Computed values

[r2SCAN with HSE06 band edges] Ga2SiS (space group I-42d), interstitial H, in the growth that favours it most: formation energy with Fermi level at valence band top (charge +1) = 0.57 eV, formation energy with Fermi level at valence band top (charge -1) = 3.18 eV
[r2SCAN with HSE06 band edges] Li2ScIO6 (space group R3), Li vacancy, site 3a at 0 0 0.49, in equilibrium with the phases into which the crystal would decompose (remark: further charges may be stable): formation energy with Fermi level at valence band top (charge +1) = 1.93 eV, formation energy with Fermi level at valence band top (charge 0) = 1.81 eV, formation energy with Fermi level at valence band top (charge -1) = 3.01 eV